Task: estimate the HISS+SOC result for the (001) facet of CoGeTe (Pbca) (film thickness 5.5 Å).
Answer: electron affinity (EA) 4.56 eV

Q: What does TM give for the (100) facet of TlSe-type InGaTe2 (film thickness 8.3 Å)?
A: The electron affinity (EA) is 4.70 eV.

Q: What does hybrid DFT (HSE06) give for the (11-20) facet of potassium lanthanum sulfide (R-3m) (film thickness 12.7 Å)?
A: The electron affinity (EA) is 1.73 eV.

Q: What does hybrid DFT (HSE06) give for the (010) facet of Mn2Ta2O7 (C2/m) (film thickness 8.9 Å) (remark: not the ground state)?
A: The electron affinity (EA) is 2.50 eV.

Task: estimate the MS1 result for an ultrathin sheet of YInI6 (C2) (1L).
Answer: electron affinity (EA) 4.48 eV

Q: What does DFT (LDA) give for the (001) facet of thallium astatide (Fm-3m) (film thickness 7.0 Å) (remark: doubtful: the k-points may have missed a band edge, or a crossing of bands)?
A: The electron affinity (EA) is 3.25 eV.

Q: What does rVV10 give for an ultrathin sheet of Bi5SbS4Te5 (Cm) (2-layer slab)?
A: The electron affinity (EA) is 5.01 eV.

Q: What does HSE06+D3(BJ) give for an ultrathin sheet of ZrSnS2Se2 (Pmn2_1) (3-layer slab)?
A: The electron affinity (EA) is 5.97 eV.

Q: What does DFT-PBEsol give for the (11-20) facet of Ba2AuP (R3m) (film thickness 6.8 Å)?
A: The electron affinity (EA) is 2.38 eV.

Q: What does HISS give for an ultrathin sheet of LuSbI6 (C2) (3-layer slab)?
A: The electron affinity (EA) is 3.39 eV.

Task: estimate the rev-vdW-DF2 result for the (100) facet of Si2GeSn (Ama2) (6.0 Å film with H-terminated surfaces).
Answer: electron affinity (EA) 3.59 eV

Q: What does vdW-DF3-opt2 give for a (100) slab of Ba2MgAsSb (slab thickness of about 10 Å, surface indexed in the ordered cell)?
A: The electron affinity (EA) is 3.09 eV.